First-principles data

formula	symmetry	functional	formation energy from the elements [eV per atom]
Al$_{3}$PtNiCoZr$_{3}$	P$\bar{6}$, hexagonal	DFT (r2SCAN)	-0.79
InSrBa	Pnma, orthorhombic	DFT (r2SCAN)	-0.41